Calculated properties

hexagonal lanthanum fluorosulfide [#194] by B1WC (remark: doubtful: it includes the strain energy of another functional's geometry) => total energy with respect to the P4/nmm structure 30.46 meV/atom
TiVGe [P-62m] by HSE06 (remark: doubtful: it includes the strain energy of another functional's geometry) => total energy with respect to the P4/nmm structure 4.88 meV/atom
hexagonal LuSeF [#187] by PET-MAD-S 1.6 (machine-learned potential) => total energy with respect to the P4/nmm structure -7.82 meV/atom
IrB [Pnma] by MACE-MPA-0 (machine-learned potential) => total energy with respect to the P4/nmm structure -16.12 meV/atom